DFT results

- Ir self-diffusion along the coincidence interface of Ir(111) with bcc Ta(110), matched at 6:5 surface cells, rotated by 19.5°, Ta strained by 0.8% and -1.3%: RPBE (remark: the same calculation in r2SCAN missed its lab check; an idealized interface; metastable, as the host can rebuild around the defect; the defect probably lies lower away from the interface; may depend on the cell's width) minimum activation energy over directions, referenced to bulk diffusion -1.34 eV
- Mo3Si [Pm-3n], Au on the Mo site: r²SCAN q_Bader(Au) -0.91 e, Au magnetic moment 0 μB, relaxation volume ΔV_rel 3.7 Å3, shortest gold-molybdenum distance 2.56 Å, shortest gold-silicon distance 2.76 Å
- water-induced Sc–O bond scission in aqueous Sc(OH)F(H2O)-OSc(OH)2(H2O) (a molecular model of Sc2O3), hydrolysis pathway, in pure water, 3 extra water molecules treated explicitly: ωB97M-V/SMD//B3LYP-D4 (remark: this method missed its lab check; includes the metal's uptake of water; the metal may hold too few waters; forms with a further bridge, which can be much lower, were left out) ΔG of the reactant complex vs. separated reactants (25 °C) -86.1 kJ mol⁻¹, transition-state Gibbs energy with respect to the separated reactants (Sc–O scission, 25 °C) -42.3 kJ mol⁻¹, G_rel of the product complex (25 °C, reference: infinitely separated reactants) -56.0 kJ mol⁻¹
- Ta2Si [I4/mcm], freestanding 0.83-nm-diameter nanowire oriented along the [100] direction, longitudinal transport at 300 K, one 21-atom Ta14Si7 unit per period: RPBE on rescaled r2SCAN geometries (remark: not checked against measurements; functionals differ widely on its moments) ballistic electrical conductance for a chemical potential shift of -0.2 eV 1.36 G₀, ballistic electrical conductance for a chemical potential shift of -0.1 eV 1.63 G₀, ballistic electrical conductance for a chemical potential shift of +0.1 eV 1.64 G₀, ballistic electrical conductance for a chemical potential shift of +0.2 eV 1.76 G₀